We ran r2SCAN with HSE06 band edges on a lanthanum substitutional on yttrium in YAG (Al5Y3O12) (remark: not converged with the cell's size; less sure for a partly filled d or f shell; a charge may not be stable; the carriers may be the host's own; the host's gap may be too narrow) and found that its trap level Et − Ev (0/-) is 6.17 eV and its trap depth Ec − Et (0/-) is 0.08 eV.

When an In atom (bonded to 5 O; 3.28 Å from the defect) at interstitial H (charge +1; as a hydroxyl; nearest metals Ga at 2.4 Å, Ga at 2.6 Å, In at 2.8 Å, Zn at 3.1 Å and In at 3.3 Å) in amorphous In-Ga-Zn oxide (In:Ga:Zn = 1:1:2) is calculated with HSE06 on r2SCAN geometries (remark: such values missed their lab check, which had only other elements; a learned potential made the glass), the QCC C_Q for In-115 is -133 MHz.

When an iridium substitutional on aluminum in AlN (ground-state structure at each charge state q) is calculated with DD-r2SCAN (remark: not checked against measurements), the relaxation volume in charge state 0 is 5.5 Å3, the dE_f/dε for biaxial strain in the (001) plane, tension positive, q = 0 is -233 meV/% and the slope of defect formation energy vs. axial tensile strain, uniaxial stress in the [100] direction, q = 0 is -83 meV/%.

When Mo_Al-V_Al pair in MoAl5 (R-3c, #167) is calculated with r²SCAN (remark: this method missed its lab check on diffusion in compounds), the migration barrier in the basal plane is 1.72 eV, the Ea for diffusion in the a–b plane, formation energy included, stoichiometric material at 300 °C is 4.98 eV, the activation energy for basal migration, measured from the lowest-lying metastable configuration on the path is 1.34 eV, the migration energy along the c axis is 2.22 eV, the Q∥c (formation plus migration), stoichiometric crystal at 300 °C is 5.48 eV and the c-direction migration barrier Em (reference: lowest metastable intermediate on the path) is 1.84 eV.

When the reaction Si-N + CH3OH → Si-OCH3 + H-N of one molecule with one Si-N bond in amorphous silicon nitride with 20 at.% incorporated H (SiN:H, simulated as Si44N62H26) (for one representative 1.76 Å Si–N bond, attacked Si coordinated by 4 N, leaving N by 3 Si, at 120° and 122° to the breaking bond) is calculated with rev-vdW-DF2 on r2SCAN+rVV10 geometries (remark: barely checked against measurements; the glass is a bond-switching model; probably about 0.2 eV too low, to judge by coupled cluster on molecules; the highest of 2 saddles; the attacked bond doesn't fully break; includes a lasting rearrangement of the glass; a higher saddle may lie on the way), the transition-state energy relative to the gas-phase molecule and pristine glass is 3.38 eV.

When O on C's site next to a vacancy of Si in 3C-SiC (F-43m) (3C polytype, charge +1, spin 3/2, about C3v symmetry, nucleus: O with 3 Si at 1.84 to 1.85 Å, part of the defect, 3.5 Å from the atom with the most spin) is calculated with DD-PBE0 on HSE06 geometries (remark: a state with opposed spins is lower; not HSE06's ground state), the a_iso(¹⁷O) is -1.98 MHz, the b(¹⁷O) in A∥ = a + 2b is -0.76 MHz, the nuclear quadrupole coupling constant of ¹⁷O is 6.46 MHz and the spin-up minus spin-down electron count in the atom's Voronoi cell is 0.024 electrons.

When the reaction Ir(hfac)(CO)2* + O* → Ir(CO)2* + CF3C(O)2CHC(CF3)O* on Ir(111) (hfac: hexafluoroacetylacetonate) is calculated with r2SCAN+rVV10//rev-vdW-DF2 (remark: the same calculation in rev-vdW-DF2 missed its lab check; only an estimate, as no saddle converged), the activation energy relative to the separately adsorbed reactants is 2.26 eV.

We ran r²SCAN on substitutional hydrogen on an oxygen site, H_O, in amorphous indium gallium zinc oxide (In:Ga:Zn = 4:2:3) (q = +1, H–In = 1.86 and 2.05 Å, nearest O at 2.52 Å from H) (remark: a learned potential made the glass; this method's wavenumbers just missed their lab check) and found that its highest harmonic vibrational frequency of H is 1459 cm^-1 and its Bader charge of the hydrogen atom is -0.47 e.

We ran LAK on r2SCAN geometries on a Ga atom (bonded to 4 O; 2.91 Å from the defect) at interstitial H (charge -1; as a hydroxyl; nearest metals In at 2.5 Å, Ga at 2.6 Å, Ga at 2.7 Å, In at 2.8 Å and Ga at 2.9 Å) in InGaZnO4 in the amorphous phase (remark: such values missed their lab check; a learned potential made the glass; metals trap two of the electrons, and in HSE06 such forms are almost never as stable as charge +1) and found that its NQCC C_Q for Ga-71 is 16.8 MHz.

When a neutral Cu atom interacting with a neutral Cs atom in vacuum (lowest-energy electronic solution found, vs. two non-interacting atoms) is calculated with scalar-relativistic ωB97M-V (remark: not checked against measurements), the pair potential V(r) at r = 0.3 Å is 9554.7 eV, the pair potential V(r) at r = 0.35 Å is 6427.3 eV, the pair potential V(r) at r = 0.45 Å is 3185.5 eV, the pair potential V(r) at r = 0.5 Å is 2278.0 eV, the pair potential V(r) at r = 0.6 Å is 1255.2 eV and the pair potential V(r) at r = 0.7 Å is 740.2 eV.

When NH3 on clean TiC(100) (molecularly adsorbed at 0.82 per nm²) is calculated with r2SCAN+rVV10, the Bader charge on the adsorbate (net, positive for electron loss) is 0.05 e and the Φ(with adsorbate) − Φ(without adsorbate) is -0.66 eV.

We ran HSE06 on tetragonal P42/nmc ZrO2 with Si and Ti substituting 6.25% and 6.25% of the cations, respectively (relaxed lattice parameters and positions (zero stress), one Zr28Si2Ti2O64 SQS, no configurational averaging) (remark: not checked against measurements; the tetragonal cell is distorted, and is tetragonal only on average) and found that its shortest axis of the pseudocubic unit cell is 5.026 Å, its middle pseudocubic lattice parameter is 5.056 Å and its longest pseudocubic axis is 5.249 Å.

We ran HSE06 on r2SCAN geometries on an O atom (bonded to 4 In; 3.94 Å from the defect) at an O vacancy holding two H (charge 0; as two H on metals; the missing O was bonded to 2 In, 1 Ga and 1 Zn; nearest metals Zn at 1.9 Å, Ga at 2.1 Å, In at 2.5 Å, In at 3.1 Å and In at 3.6 Å) in amorphous oxide with a metal composition of In:Ga:Zn = 3:2:1 (remark: such values missed their lab check; a learned potential made the glass) and found that its ¹⁷O quadrupolar coupling constant C_Q is -2.37 MHz.

When an iron substitutional on silicon in β-Si3N4 (P63/m, #176) (charge 0, spin 2, about Cs symmetry, nucleus: N with 2 Si at 1.70 to 1.71 Å and 1 Fe at 1.86 Å, 1.86 Å from the atom with the most spin, mean of 2 alike) is calculated with PBEsol on HSE06 geometries (remark: the ground state is unsure), the ¹⁴N Fermi contact hyperfine constant is 5.11 MHz, the axial part b of the ¹⁴N hyperfine interaction (A∥ = a_iso + 2b) is 1.17 MHz, the ¹⁴N nuclear quadrupole coupling constant is -0.65 MHz and the spin-up minus spin-down electron count in the atom's Voronoi cell is 0.195 electrons.

When the reaction [C2H5S]* + MoO2Cl2 → Cl* + [C2H5S]MoO2Cl at a full inhibitor layer of ethanethiol (bound by EtSH + OH* → C2H5S* + H2O; 4.5 per nm²), less one molecule per cell, on amorphous Al2O3 with 7.2 OH/nm² (10 Pa gas pressure, 1.11 nm² cell) is calculated with transition-state theory on r2SCAN+rVV10 (remark: not checked against measurements; one patch of a glass that a learned potential made; the slab has a lower form; with estimated vibrations), the log10 of net reaction events per site per second at 250 °C, disregarding competing reactions is 2.8, the log10 of net reaction events per site per second at 400 °C, disregarding competing reactions is 1.8 and the log10 of net reaction events per site per second at 550 °C, disregarding competing reactions is 1.2.

We ran ωB97X-D3(BJ) on gaseous AsF5⁺ (doublet, in loosely held pieces, cation of: arsenic pentafluoride) and found that its shortest As–F distance is 1.633 Å.

When a defect pair of a fluorine substitutional on oxygen and a carbon substitutional on silicon in α-quartz SiO2 (P3221, #154) (charge 0, spin 1/2, about C1 symmetry, nucleus: O with 1 C at 1.34 Å and 1 Si at 1.60 Å, 1.34 Å from the atom with the most spin) is calculated with r2SCAN on HSE06 geometries, the nuclear quadrupole coupling constant of ¹⁷O is -10.1 MHz and the spin-up minus spin-down electron count in the atom's Voronoi cell is 0.087 electrons.

We ran r²SCAN on an O atom (bonded to 2 In and 2 Zn; 2.80 Å from the defect) at an O vacancy holding one H (charge -1; as H on metal; the missing O was bonded to 1 In and 3 Zn; nearest metals Zn at 1.6 Å, Zn at 1.8 Å, In at 2.0 Å, Zn at 2.2 Å and Zn at 3.1 Å) in amorphous oxide with a metal composition of In:Ga:Zn = 5:1:6 (remark: not checked against measurements; a learned potential made the glass; it may ionize in a larger cell; metals trap two of the electrons, and in HSE06 such forms are almost never as stable as charge +1; without the cell's charged background, about 0.2 eV higher per unit of positive charge; with the core hole its sign may differ) and found that its initial-state O 1s core-level shift (CLS) from the mean O binding energy in the defect-free film is 0.05 eV and its O 1s binding energy shift in the initial-state approximation, relative to the same atom without the defect is 0.41 eV.

We ran HSE06 ΔSCF on r2SCAN geometries on a defect pair of interstitial hydrogen and a lithium substitutional on zinc in ZnO (charge 0, atom: O with 1 H at 0.97 Å and 3 Zn at 2.04 Å, 1.0 Å from the defect) (remark: such values missed their lab check) and found that its O 1s binding energy shift with respect to the pristine bulk is 2.11 eV.

We ran HSE06 on r2SCAN geometries on an H atom (neighbours Zn at 1.58 Å (which has 2 O), Ga at 1.85 Å (4 O); nearest O at 2.48 and 2.56 Å) at an O vacancy holding one H (charge 0; as H on metal; the missing O was bonded to 1 Ga and 3 Zn; nearest metals Ga at 1.7 Å, Zn at 2.1 Å, Zn at 2.1 Å, Zn at 2.5 Å and Ga at 3.2 Å) in amorphous Ga-Zn-O with Ga:Zn = 1:5 (remark: not checked against measurements; a learned potential made the glass; this form is never the stable one in HSE06) and found that its isotropic hyperfine coupling a_iso(¹H) is 39.1 MHz, its principal value of A(¹H) with the smallest magnitude is 36.8 MHz, its intermediate-magnitude principal value of the ¹H hyperfine tensor is 38.3 MHz and its ¹H hyperfine interaction along the principal axis of strongest coupling is 42.3 MHz.

When the hydrolytic cleavage of the Si-Si bond of Si(SiH3)F2-SiH3 in liquid water (cluster model for Si) (3 additional explicit water molecules, pure water, associative mechanism) is calculated with DLPNO-CCSD(T)/CBS//B3LYP-D4 plus ωB97M-V/SMD solvation (remark: this method missed its lab check), the activation free energy at 25 °C (largest rise from the reactants or any earlier minimum) is 96.7 kJ/mol and the log10 of the reaction rate per bond in 1/s from the Eyring equation for pure water at 25 °C is -4.2.

When one N2 molecule in sp²-hybridized amorphous BN (one supercell's bottleneck, ring window of 9 B + 9 N atoms, centered 2.13 Å from the nearest atom of the guest-free host, minimum contact distance d(N–N) = 2.48 Å) is calculated with r2SCAN on r2SCAN+rVV10 geometries (remark: not checked against measurements; the glass is a bond-switching model; for the intact gas, which may also react with the glass), the permeation energy barrier ΔE_perm (top of the easiest pathway through the glass, with the free gas as zero) is 1.49 eV and the diffusion activation energy ED (maximum along the most favourable pathway through the glass, measured from the most stable site) is 1.32 eV.

When interstitial oxygen in GaN (q = -2, without phonon-carrier scattering, orientational average) is calculated with HSE06 (partly with r2SCAN force constants) + T-matrix and Boltzmann transport (remark: the same calculation in r2SCAN missed its lab check on dopants that give free carriers; the defect's scattering is probably a little low), the defect density threshold for 10% suppression of κph at room temperature is 5.2e+18 per cm³ and the defect density threshold for 50% suppression of κph at room temperature is 6.7e+19 per cm³.

We ran LDA on rs-Al0.75Sc0.25N with 2.08 cation% In (relaxed lattice parameters and positions (zero stress), one Al35Sc12InN48 SQS, no configurational averaging) (remark: not checked against measurements) and found that its unit-cell dimension a is 4.151 Å.